Calculated properties

- rhombohedral intermetallic SnCu [R3̄m, rhombohedral]: vdW-DF-cx density of states within about 0.2 eV of the Fermi level 0.360 states/eV per atom, mean Fermi velocity 12.43 10⁵ m/s, energy relative to the P63/mmc structure 161.0 meV/atom
- tetragonal intermetallic HfZrMoIr [P4mm, tetragonal]: N12-SX density of states within about 0.2 eV of the Fermi level 0.491 states/eV per atom, mean Fermi velocity 5.730 10⁵ m/s
- monoclinic intermetallic Pd₄AuSn [C2/m, monoclinic], +0.75% strain applied along the [001] axis: DFT (PBEsol) density of states within about 0.2 eV of the Fermi level 0.422 states/eV per atom, energy relative to the unstrained cell 0.339 meV/atom, uniaxial stress, positive in tension 0.855 GPa
- tetragonal molybdenum germanide (Mo₂Ge₃) [I4/mmm, tetragonal]: DFT-LDA density of states within about 0.2 eV of the Fermi level 0.594 states/eV per atom
- hexagonal ordered Sn₀.₅Ge₀.₂₅Si₀.₂₅ [P6̄m2, hexagonal]: PBEsol+D3(BJ) density of states within about 0.2 eV of the Fermi level 0.034 states/eV per atom
- tetragonal intermetallic Ti₄RuPd [P4/mmm, tetragonal], (001) in-plane biaxial strain of -1%: DFT-LDA (remark: doubtful: the average over energy may be far from the value at the Fermi level itself, and can even change the other way) density of states within about 0.2 eV of the Fermi level 0.723 states/eV per atom
- rhombohedral Al₄BSb₅ [R3m, rhombohedral]: optB86b-vdW density of states within about 0.2 eV of the Fermi level 0.036 states/eV per atom
- cubic intermetallic Pd₃Zn [Pm3̄m, cubic], (001) in-plane biaxial strain of +0.75%: r2SCAN meta-GGA density of states within about 0.2 eV of the Fermi level 0.989 states/eV per atom, mean Fermi velocity 3.708 10⁵ m/s, energy relative to the unstrained cell 0.407 meV/atom, mean in-plane stress, positive in tension 0.499 GPa